Calculated properties

Ba2Ra2P2O (I4/mmm, tetragonal) by G0W0 with spin-orbit coupling → computed band gap 1.47 eV
BaHgS4C4N4 (I-4, tetragonal) by r2SCAN, of the electrons alone, at long wavelengths → refractive index 1.880, birefringence 0.265